Calculations on the (10-10) surface of SrPtIn in P-62m (6.6 Å film) with SOGGA yield a vacuum work function of 2.65 eV.
With DFT-LDA, we obtain for the (001) surface of Nb4Au in C2/m (10.8 Å film) a vacuum work function of 3.70 eV.
With r2SCAN+D3(BJ), we obtain for a sheet of Ta3CSe3 a vacuum work function of 4.78 eV.
Calculations on a (100) slab of Au4Ag3In2 in C2/m, no. 12 (8.8 Å thick film) with r²SCAN yield a vacuum work function of 4.26 eV.
Calculations on a (110) surface slab of InGaBi2 (thickness t ≈ 13 Å (ordered-cell indices), Sb substitution at the outermost Bi sites) with HSE yield a vacuum work function of 4.17 eV.
With r2SCAN+rVV10, we obtain for a sheet of NbCr2Se6 in C2/m (1 layer) a vacuum work function of 5.86 eV.
Calculations on a (11-20) slab of BaPdAgZn in R3m, no. 160 (6.7 Å thick film) with r2SCAN+D3(BJ)-ATM yield a vacuum work function of 3.06 eV.
With r²SCAN, we obtain for a (11-20) slab of HfZrCS in R3m, no. 160 (5.0 Å thick film) a vacuum work function of 3.46 eV.
With TASK, we obtain for substitutional Cl on the Te site in a sheet of Si2Te (1/8 substitution) (remark: doubtful) a vacuum work function of 3.74 eV.
Calculations on the (110) surface of RuCo4Ni in Amm2 (6.4 Å film) with GGA-PBEsol yield a vacuum work function of 4.74 eV.
With r²SCAN, we obtain for a (100) slab of neptunium diarsenide in P4/nmm, no. 129 (9.8 Å thick film) a vacuum work function of 4.07 eV.
With GGA-PBEsol, we obtain for a (001) surface slab of Ag4Cu5 (~12 Å thick ({531} of the parent cubic lattice), outermost Ag replaced by Al) a vacuum work function of 4.36 eV.
Calculations on a (110) surface slab of TiCo2Si (~8 Å thick, outermost Co replaced by Ni) with GGA-PBEsol yield a vacuum work function of 4.35 eV.
With GGA-PBEsol, we obtain for the (10-11) surface of Ti3Al in P63/mmc (13.5 Å film) a vacuum work function of 4.02 eV.
Calculations on a (10-11) slab of Mg3Pd4Al2 in P-3m1, no. 164 (10.3 Å thick film) with GGA-PBEsol yield a vacuum work function of 4.00 eV.
With r2SCAN+D3(BJ), we obtain for a (100) slab of La3Ir in Pnma, no. 62 (11.0 Å thick film) a vacuum work function of 2.90 eV.